Calculated properties

Compound; Symmetry; System; Theory; Remark; Result
a-InGaZnO (In:Ga:Zn = 3:2:1); -; "H atom (neighbours Ga at 1.63 Å (which has 4 O), Zn at 2.25 Å (4 O), In at 2.42 Å (5 O); nearest O at 2.46 and 2.52 Å) at an O vacancy holding one H (charge -1; as H on metal; the missing O was bonded to 2 In, 1 Ga and 1 Zn; nearest metals Ga at 1.9 Å, Zn at 2.1 Å, In at 2.2 Å, In at 2.4 Å and In at 3.6 Å)"; r²SCAN; "such values missed their lab check, which had only other elements; a learned potential made the glass; it may ionize in a larger cell; metals trap two of the electrons, and in HSE06 such forms are almost never as stable as charge +1"; "quadrupole coupling C_Q of ²H 0.062 MHz; field-gradient asymmetry η 0.11"
alpha-Al2O3; -; nearest-neighbor Cu_i–Ga_Al pair, charge +2, spin 1/2, about C1 symmetry, nucleus: O with 4 Al at 1.90 to 2.10 Å and 1 Cu at 2.00 Å, 2.0 Å from the atom with the most spin; r2SCAN on HSE06 geometries; -; "quadrupole coupling eQVzz/h of ¹⁷O 1.90 MHz; net spin on the atom (in its Voronoi cell) 0.046 electrons"
iridium incorporated substitutionally at one lattice site 2.0 Å into ferromagnetic nickel from its (111) surface; -; -; rev-vdW-DF2; -; "height of Ir above the clean surface's top atoms -1.93 Å; displacement of Ir from the lattice site 0.06 Å; distance from Ir to the nearest Ni 2.49 Å; Bader charge of Ir -0.36 e; change in the slab's magnetic moment 0.0 μB; largest displacement of a host atom 0.09 Å"
amorphous gallium-zinc oxide (1:2 Ga:Zn); -; O atom (bonded to 4 Zn at 1.92 to 2.07 Å), defect-free, quenched sample 6; HSE06 on r2SCAN geometries; "such values missed their lab check; a learned potential made the glass; the sign means little, as η is near 1"; quadrupole coupling C_Q of ¹⁷O -1.60 MHz
hexagonal BN; -; nearest-neighbor N_B–C_B pair, at the measured lattice, charge 0, spin 1/2, about C1 symmetry; r2SCAN on HSE06 geometries; -; "net spin on all the B atoms 0.14 electrons; net spin on all the C atoms 0.04 electrons; net spin on all the N atoms 0.82 electrons"
S migration toward the Si-terminated (10-12) face of TaSi2 from below; -; 1.0 S atoms/nm², from its most stable site up to 2.15 Å deep to that on the surface; BEEF-vdW on rescaled rev-vdW-DF2 geometries; "not checked against measurements; a host atom moved far off its site; metastable, as a structure with a displaced host atom lies over 1 eV lower; a lower route may have been missed"; overall barrier (without zero-point energy) 0.51 eV
CH3CCH* → CH3C* + CH* on Co/Si-terminated CoSi2(110); -; -; rev-vdW-DF2; not checked against measurements; reaction energy (each species adsorbed separately) 0.36 eV
La atom inserted into amorphous Ta75Si25; -; relaxed from the largest voids, mean over sites; r²SCAN; a learned potential made the glass; "Bader charge of La (at the easiest hop's saddle) 0.61 e; Bader volume of La (at the easiest hop's saddle) 20.0 Å³; magnetic moment of La (at the easiest hop's saddle) 0 μB; distance from La to its nearest atom (at the easiest hop's saddle) 2.65 Å"
AlOF in amorphous form; -; ligand transfer F* + GeCl4 → Cl* + GeFCl3, which hands Cl to a top Al atom (originally bonded to 4 F and 2 O), 1.39 nm² cell; HSE06-D3(BJ)//r2SCAN+rVV10; "r2SCAN+rVV10 missed its lab check on barriers; one site of one small amorphous model; the starting site has a lower form"; "activation barrier (from the adsorbed state) 1.01 eV; transition-state energy (relative to the separated reactants) 0.39 eV; reverse barrier (from the adsorbed products) 1.03 eV; overall barrier (largest rise from any state to a later one, desorption included) 1.01 eV"
hydroxylated m-HfO2(-111) with terminal and bridging OH coverages of 2.3 and 2.3 nm⁻²; -; "surface O atom (bonded to 2 Hf, and to C of the adsorbate; 0.9 Å below the adsorbate-free surface's top heavy atom) beside intact adsorbed CF2, coverage 0.76 per nm²"; r2SCAN on r2SCAN+rVV10 geometries; "at best metastable, as a reacted form is lower; a bond of the surface opens"; "Bader charge of O (ground state) -1.29 e; Bader charge of O (with the core hole, counting its charge) -0.77 e"
compacted amorphous SiO2; -; reaction Si-O + H2 → Si-H + H-O of one molecule with one Si-O bond, at one 1.63 Å bond picked as typical, with the attacked Si bonded to 4 O, and the leaving O to 2 Si at an angle of 131° to the bond; transition-state theory on r2SCAN+rVV10; "not checked against measurements; the glass is a bond-switching model; may be several orders of magnitude too high; a higher saddle may lie on the way; no tunnelling or back reaction"; "log10 of the rate constant in s⁻¹ (once the molecule is beside the bond, 25 °C) -33.4; log10 of the rate per bond in s⁻¹ (in equilibrium with the gas at 1 bar, 25 °C) -39.6"
coherent Si0.5Ge0.5/Si(001) heterostructure with Si0.5Ge0.5 strained to the substrate; -; "Ge atom (bonded to 4 Si at 2.39 to 2.40 Å; 3.9 Å from the defect's centre; 0.7 Å into the Si0.5Ge0.5 from the interface) at a Si vacancy (charge 0; 3.5 Å into the Si0.5Ge0.5 from the interface) in a stack"; r2SCAN ΔSCF on HSE06 geometries; "atoms' shifts narrowly missed their lab check; one small model of the interface"; core-level Ge 2p binding-energy shift (relative to the mean line inside the Si0.5Ge0.5 without the defect) -0.11 eV
the reaction Ni(CH2CHCH2)2* → Ni(CH2CHCH2)* + CH2CHCH2* on Ni-terminated δ-Ni2Si(100) (axes b < a < c) precovered with 5.7 Cl per nm²; -; 1.05 nm² cell; optB88-vdW//rev-vdW-DF2; "the same calculation in rev-vdW-DF2 missed its lab check on clean surfaces' barriers; the saddle has no imaginary mode on a rigid slab; close to its periodic image, so may depend on the cell's size; it binds differently on the clean surface"; energy of the transition state less that on the clean surface, both relative to the gas 1.38 eV
zinc-blende GaAs; F-43m; nearest-neighbor V_Ga–S_As pair, charge 0, spin 1, about Cs symmetry, nucleus: S with 3 Ga at 2.37 Å, part of the defect, 4.01 Å from the atom with the most spin; DD-PBE0 on HSE06 geometries; the ground state is unsure; "quadrupole coupling eQVzz/h of ³³S 19.0 MHz; net spin on the atom (in its Voronoi cell) 0.012 electrons"
RuTi; Pm-3m; lithium diffusion via vacancies, on Ru's site, paired with a vacancy of Ru, rich limits set by the pure elements or spontaneous vacancies, ignoring other compounds; r²SCAN; "this method missed its lab check; an upper bound; diffusion in real samples may be far faster"; "activation energy of diffusion with equilibrium vacancies (Ru-rich) 7.08 eV; activation energy of diffusion with equilibrium vacancies (Ti-rich) 5.38 eV"
Zr(CH3)CpCl2 adsorbed on Al-terminated D023-ZrAl3(110); -; -; rev-vdW-DF2; -; "shortest bond from adsorbate Zr to surface Al 2.94 Å; shortest bond from adsorbate Zr to surface Zr 3.28 Å; shortest bond from adsorbate C to surface Al 2.08 Å; shortest bond from adsorbate Cl to surface Al 2.32 Å; longest Zr-C bond length within the adsorbate 2.74 Å; longest C-C bond length within the adsorbate 1.43 Å"
short-circuited ZrB2/wz-Zn0.67Mg0.33O/ZrB2 heterostructure (B-terminated electrodes, all layers (0001)-oriented); -; 8 cation planes thick, ordered alloy with zigzag chains of the rarer cation, AlB2-type ZrB2 strained to fit the film, abrupt single-domain model, planes counted from the interface that the polarization points away from; r2SCAN+rVV10; not checked against measurements; "out-of-plane polar cation-anion offset in cation plane 7 0.65 Å; out-of-plane polar cation-anion offset in cation plane 8 0.69 Å"
HfSiO4; I41/amd; P on Si's site next to Ti on Hf's site, charge 0, spin 1/2, about C2v symmetry, nucleus: P with 4 O at 1.52 to 1.56 Å, part of the defect, 3.22 Å from the atom with the most spin; r2SCAN on HSE06 geometries; the isotropic part lacks core polarization; "isotropic ³¹P hyperfine coupling a -0.52 MHz; axial ³¹P hyperfine coupling b (A∥ = a + 2b) -1.10 MHz"
gold (111) surface, bare before adsorption, with 13.7 × 10¹⁴ Cl atoms/cm² adsorbed; -; removal of one surface atom as AuCl3(g), 0.87 nm² cell; rev-vdW-DF2//r2SCAN+rVV10; "not checked against measurements; a rebuilt layer, which a real surface needn't reach; an upper bound"; removal energy (at the easiest site found, with any ligands taken from the surface) 1.83 eV
MgO(111) surface; Fm-3m; 17.0 Å slab, relaxed in the 1×1 cell, cut between atomic planes 1.21 Å apart, with O outermost on one side and Mg on the other, on the side cut with O outermost, for the outermost O atom; r²SCAN; may depend on the slab's thickness; "outward displacement from the bulk site -0.29 Å; lateral displacement from the bulk site 0.00 Å; Bader charge -0.92 e; shortest O-Mg distance 1.926 Å; atomic magnetic moment 0.71 μB"
dissociation of adsorbed AlI into adsorbed Al and I on the Al-terminated Ni2Al3(10-11) surface; -; -; harmonic transition-state theory on RPBE//rev-vdW-DF2; -; "log10 of the forward rate constant in s⁻¹ (200 °C) 7.4; log10 of the forward rate constant in s⁻¹ (300 °C) 8.3; log10 of the forward rate constant in s⁻¹ (400 °C) 8.9; log10 of the backward rate constant in s⁻¹ (300 °C, per site at unit coverages) 6.2; log10 of the reaction probability per collision from the gas (300 °C) 0.0"
reaction CH3OH* → CH3O* + H* on Ir(211) precovered with 1.6 hfac per nm²; -; 1.82 nm² cell, hfac: hexafluoroacetylacetonate; r2SCAN+rVV10//rev-vdW-DF2; the same calculation in rev-vdW-DF2 missed its lab check on clean surfaces' barriers; "activation barrier from the adsorbed reactant 0.98 eV; reverse activation barrier from the separately adsorbed products 1.35 eV"
zinc-blende InP; F-43m; Se on P's site next to interstitial H, in its lowest form at each charge; HSE06; the pair may not be bound; "relaxation volume (charge +2, Fermi level at the valence band top) 24.1 Å³; relaxation volume (charge +2, Fermi level at the conduction band bottom) 52.5 Å³; slope of the formation energy with tensile biaxial strain in the (001) plane (charge +2, Fermi level at the valence band top, minimum over orientations) -101 meV/%; slope of the formation energy with tensile biaxial strain in the (001) plane (charge +2, Fermi level at the valence band top, maximum over orientations) -89 meV/%; slope of the formation energy with tensile strain under uniaxial stress along [110] (charge +2, Fermi level at the valence band top, minimum over orientations) -62 meV/%; slope of the formation energy with tensile strain under uniaxial stress along [110] (charge +2, Fermi level at the valence band top, maximum over orientations) -38 meV/%"
ZnO, layered hexagonal, buckling suppressed by constraint, cation-site dopants Li (25%) and In (25%); -; stress-free, one quasi-random Zn24Li12In12O48 cell; r2SCAN+rVV10; -; "volume per cation site 23.52 Å³; c/a ratio 1.275"
TiN(111)/Hf0.5Zr0.5O2 (orthorhombic)/TiN(111) + 5.6 O/nm²; -; "Hf atom (bonded to 6 O at 1.91 to 2.25 Å and 1 Cl at 2.42 Å; bonded to the added Cl; 3.0 Å into the orthorhombic Hf0.5Zr0.5O2 from the electrode's outer plane that the polarization points towards) at Cl on O's site (1.5 Å into the orthorhombic Hf0.5Zr0.5O2 from the electrode's outer plane that the polarization points towards) in a stack"; PBEsol ΔSCF on r2SCAN geometries; "atoms' shifts narrowly missed their lab check; one small model of the interface; the oxide has a head-to-head domain wall; a final state screened by an electron from the metal, up to 1 eV under the poorly screened one; the oxide's binding energies are probably too high"; difference of the Hf 4f binding energy from that of gaseous HfF4 (the solid's counted from the Fermi level, and the gas's from the vacuum level) -8.26 eV
TiSi; Pnma; zirconium diffusion via vacancies, on Ti's site, paired with a vacancy of Ti, axes b < c < a, rich limits set by the pure elements or spontaneous vacancies, ignoring other compounds; RPBE on r2SCAN geometries; "the same calculation in r2SCAN missed its lab check; diffusion in real samples may be far faster"; "activation energy of diffusion with equilibrium vacancies (Ti-rich) 6.29 eV; activation energy of diffusion with equilibrium vacancies (Si-rich) 4.81 eV"
cubic diamond (C); -; Zr_C, net spin 0 μB at charge 0 and 1 μB at charge -1; DD-r2SCAN; -; "transition level above valence band (0/-1) 4.97 eV; transition level below conduction band (0/-1) 0.61 eV"
bare Si(100)-p(2×2) with buckled dimers; -; reaction Zr(NEtMe)4 → Zr(NEtMe)3* + NEtMe* (dissociative adsorption), 1.18 nm² cell; r2SCAN+rVV10; its k-points omit Γ, so the gap may be too wide; "highest occupied level of the slab (before the step, relative to vacuum) -5.35 eV; lowest unoccupied level of the slab (before the step, relative to vacuum) -4.91 eV"
Be-doped InAlP2 (P-4m2, 6.25% of In sites substituted, 6.8×10²⁰ cm⁻³); -; ordered alloy, periodic array of neutral dopants, at the undoped r2SCAN lattice, no spin-orbit coupling; r²SCAN; not checked against measurements; dopant scattering potential for holes (rms matrix element times cell volume, between states 0.55 Å⁻¹ apart and 0.19 eV from the band edge) 22 eV Å³
gaseous BClBr; -; name: bromochloroboron; G0W0@ωB97X-D3(BJ)//ωB97X-D3(BJ); not checked against measurements; "binding energy of occupied level 1 (counted from the highest, with levels of like energy grouped) 8.8 eV; binding energy of occupied level 2 (counted from the highest, with levels of like energy grouped) 11.5 eV; binding energy of occupied level 3 (counted from the highest, with levels of like energy grouped) 11.8 eV; binding energy of occupied level 4 (counted from the highest, with levels of like energy grouped) 13.1 eV; binding energy of occupied level 5 (counted from the highest, with levels of like energy grouped) 13.6 eV; binding energy of occupied level 6 (counted from the highest, with levels of like energy grouped) 14.4 eV"
wurtzite AlN; -; nearest-neighbor Ti_Al–Li_Al pair, charge -2, spin 1/2, about Cs symmetry, nucleus: Li with 4 N at 1.99 to 2.08 Å, part of the defect, 2.9 Å from the atom with the most spin; HSE06; -; "isotropic ⁷Li hyperfine coupling a -0.28 MHz; axial ⁷Li hyperfine coupling b (A∥ = a + 2b) 1.21 MHz; quadrupole coupling eQVzz/h of ⁷Li -0.12 MHz; net spin on the atom (in its Voronoi cell) 0.004 electrons"
TiN(111) with a full layer of O where the next N would be and H on 1/3 of those O; -; band of the antisymmetric Ti-O stretch of OH bonded to three Ti (8 modes per cell), 0.9 nm² cell; PBEsol; "such values missed their lab check in r2SCAN+rVV10; an idealized termination"; harmonic wavenumber (intensity-weighted mean) 343 cm-1